Simulation summary

- hexagonal silicon carbide (SiC) in P6_3mc, substitutional Ge on the Si site at the C core of the basal 90° Shockley partial dislocation, 4H polytype, Burgers vector 1/3⟨1-100⟩, line along ⟨11-20⟩, glide plane (0001), core structure: glide set, with the double-period reconstruction, one defect per 12.3 Å of line: r2SCAN meta-GGA (remark: this method missed its lab check in Si) binding energy to the dislocation (positive if they attract, charge 0) 0.27 eV